{"formula": "ErSCl", "sg": "Pmmn, No. 59", "case": "at a temperature of 600 K", "xc": "r2SCAN+rVV10", "median speed (heat carriers along the best direction) [km/s]": 1.8, "median lifetime (heat carriers along the best direction) [ps]": 8.3}
{"formula": "WNbCa2N5", "sg": "Cmc21, No. 36", "case": "at a temperature of 300 K", "xc": "r²SCAN", "median speed (heat carriers along the worst direction) [km/s]": 1.8, "median lifetime (heat carriers along the worst direction) [ps]": 7.6}
{"formula": "LaPS", "sg": "Pnma, No. 62", "case": "at a temperature of 600 K", "xc": "r²SCAN", "median speed (heat carriers along the worst direction) [km/s]": 2.1, "median lifetime (heat carriers along the worst direction) [ps]": 8.1}
{"formula": "MoWSe4", "sg": "P-6m2, No. 187", "case": "at a temperature of 600 K", "xc": "r2SCAN+rVV10", "median speed (heat carriers along the best direction) [km/s]": 2.3, "median lifetime (heat carriers along the best direction) [ps]": 19}